Calculated properties

bare W(110), (cyclopentadienyl)tris(dimethylamido)hafnium adsorbed on a full inhibitor layer of trimethylamine (bound by NMe3 → C3H8N* + ½ H2; 3.4 per nm²), 1.48 nm² cell by r²SCAN+rVV10 → minimum interatomic distance between Hf of the adsorbed molecule and H of the inhibitor layer 3.38 Å, z(Hf, precursor) − z(top heavy atom, undisturbed layer) 3.6 Å, adsorbate net charge from Bader analysis -0.02 e
clean Cu(111) surface, HfCl4 adsorbed on a full inhibitor layer of butylamine (bound by BuNH2 → C4H10N* + ½ H2; 6.1 per nm²), surface cell area 1.48 nm² by r²SCAN+rVV10 → minimum interatomic distance between Hf of the adsorbed molecule and H of the inhibitor layer 2.92 Å, z(Hf, precursor) − z(top heavy atom, undisturbed layer) 3.7 Å, adsorbate net charge from Bader analysis -0.01 e
clean Ru(0001) surface, HfCl4 adsorbed on a full inhibitor layer of trimethylamine (bound by NMe3 → C3H8N* + ½ H2; 3.2 per nm²), surface cell area 1.57 nm² by r²SCAN+rVV10 (remark: it binds more strongly between the inhibitors) → minimum interatomic distance between Hf of the adsorbed molecule and H of the inhibitor layer 3.32 Å, z(Hf, precursor) − z(top heavy atom, undisturbed layer) 3.0 Å, adsorbate net charge from Bader analysis -0.09 e
clean Co(0001) surface, HfCl4 adsorbed on a full inhibitor layer of ethanol (bound by EtOH → C2H5O* + ½ H2; 5.4 per nm²), surface cell area 1.47 nm² by r²SCAN+rVV10 (remark: it binds more strongly between the inhibitors) → minimum interatomic distance between Hf of the adsorbed molecule and H of the inhibitor layer 2.73 Å, z(Hf, precursor) − z(top heavy atom, undisturbed layer) 3.2 Å, adsorbate net charge from Bader analysis -0.03 e